When C substituting for B in Ta5GaB2 in Fmmm (1 in 8) is calculated with optB86b-vdW (remark: doubtful: it includes the strain energy of another functional's geometry), the substitution energy E_sub is 0.73 eV.
When a Si_B center in In2AlBSb4 in Pmm2, orthorhombic (1 in every 4 substituted) is calculated with mBEEF, the computed electronic gap between occupied and empty levels is 0.000 eV.
We ran hybrid DFT (HSE06) on a (11-20)-oriented surface of NiSiP2 in P3m1, trigonal (slab thickness = 6.9 Å) and found that its density of states within about 0.2 eV of the Fermi energy is 0.361 states/eV per atom.
When Ba substituting for Sr (9-fold site) in Sr2Ir2InSi in P4mm (1 in 8) is calculated with DFT (r2SCAN), the substitution energy E_sub is 0.22 eV.
We ran HSE12s on a V_Hf^0 center in a sheet of HfTi2Te6 (36-atom supercell) (remark: doubtful) and found that its electron affinity is 5.13 eV.
When a (110)-oriented film of Ni3InAl2 (thickness: approx. 8 Å, indexing: ordered cell, substitution: Si for outermost Al) is calculated with hybrid DFT (HSE06), the electron work function is 4.85 eV.
We ran hybrid DFT (HSE06) on a Ni_Si center (6-fold site) in benitoite-type BaSi4O9 (1 in every 8 substituted) and found that its lattice parameter a is 6.520 Å, its unit cell dimension c is 9.454 Å, its average of the 6 shortest interatomic distances from the doping site is 1.841 Å and its ΔV_atom/V_atom is 1.187 %.
When NaAlI4 in I-4, tetragonal is calculated with DFT (PBEsol), the incompressibility is 4 GPa.
We ran DFT (r2SCAN) on a (110)-oriented surface of TaO in Pm-3m, cubic (slab thickness = 9.9 Å) and found that its surface energy per unit area is 2.94 J/m².
When a V_Al^0 center in MgYAu4Al2 in R-3m, rhombohedral (32-atom simulation cell, with respect to the elemental phases) is calculated with AM05 (remark: doubtful: it includes the strain energy of another functional's geometry), the formation energy is 1.78 eV.
When a (10-11)-oriented surface of Ni3Sn2 in R-3m, rhombohedral (slab thickness = 4.4 Å) is calculated with r2SCAN+rVV10 (remark: doubtful: it includes the strain energy of another functional's geometry), the surface energy per unit area is 1.45 J/m².
We ran DFT (r2SCAN) on Ti4Fe3Pd in P4/mmm, tetragonal (remark: doubtful) and found that its lattice parameter a is 4.289 Å and its unit cell dimension c is 6.099 Å.
When a Bi_Ge center in Nb4AlGeC2 in P-6m2, hexagonal (11.1% Bi-doped) is calculated with DFT (r2SCAN), the density of states within about 0.4 eV of the Fermi energy is 0.406 states/eV per atom.
We ran rVV10 on MnAs2F12 in P-1, triclinic and found that its lowest zone-center optical phonon frequency (negative if imaginary) is 68.43 cm⁻¹.
When a (110)-oriented surface of FeCo2Pt in P4mm, tetragonal (slab thickness = 7.4 Å) is calculated with hybrid DFT (HSE06) (remark: doubtful: it includes the strain energy of another functional's geometry), the surface energy per unit area is 1.91 J/m².
We ran DFT (PBEsol) on a (110)-oriented surface of PtAuAg2 in Pmm2, orthorhombic (slab thickness = 6.9 Å) and found that its density of states within about 0.2 eV of the Fermi energy is 0.355 states/eV per atom.
We ran DFT (LDA) on BaMgAuZn in R3m, rhombohedral (remark: doubtful: it includes the strain energy of another functional's geometry) and found that its enthalpy of formation is -0.42 eV per atom.
We ran SCAN+rVV10 on a Li_Zn center (next to 1 S and 3 Se) in ordered Mg0.5Zn0.5S0.5Se0.5 in Cm, monoclinic (1 in every 8 substituted) (remark: doubtful: it includes the strain energy of another functional's geometry) and found that its substitution energy E_sub is 0.45 eV.
When an atomically thin sheet of PtSSe in Pm, monoclinic (2-layer slab) is calculated with HSE06+D3, the cleavage energy is 0.36 J/m².
When Mn substituting for In in delafossite CuInO2 in R-3m (1 in 7) is calculated with optB88-vdW, the M_tot per cell is 3.926 μB and the largest on-site spin moment is 3.627 μB.
When a (100)-oriented surface of Fe3Ni4Ga in I4/mmm, tetragonal (slab thickness = 5.3 Å) is calculated with DFT (PBEsol), the mean nearest-neighbour distance is 2.443 Å, the film thickness measured between the outermost atomic centers is 3.781 Å and the min. internuclear distance is 2.415 Å.
When a V_O^0 center (site 4 of 6) in RbMnO2 in P-1, triclinic (24-atom supercell) is calculated with hybrid DFT (HSE06) (remark: not the ground state; doubtful: the run may have ended in a false, metastable or unconverged electronic or spin state), the computed max. energy gap near EF is 1.422 eV and the computed electronic gap between occupied and empty levels is 1.422 eV.
We ran hybrid DFT (HSE06) on Ni substituting for Al (4-fold site) in La2PdAl2 in C2/m (1 in 12) and found that its substitution energy E_sub is 0.74 eV.
We ran SCAN+rVV10 on an Al_i^0 center in CaAl2Se4 in Cccm, orthorhombic (28-atom simulation cell, with respect to the elemental phases) (remark: doubtful: it includes the strain energy of another functional's geometry) and found that its formation energy is 2.75 eV.